Computed values

When Hf2ZrS2Te2Se2 [C2/m] is calculated with HSE06+D3(BJ) (remark: doubtful: it includes the strain energy of another functional's geometry), the energy of mixing ΔE_mix (reference states: Hf2ZrS2Se4 and Hf2ZrS2Te4, both in space group C2/m) is 2.810 meV atom⁻¹.
When Hf2ZrS2Te3Se [Cm] is calculated with HSE06+D3(BJ) (remark: doubtful: it includes the strain energy of another functional's geometry), the energy of mixing ΔE_mix (reference states: Hf2ZrS2Se4 and Hf2ZrS2Te4, both in space group C2/m) is 0.223 meV atom⁻¹.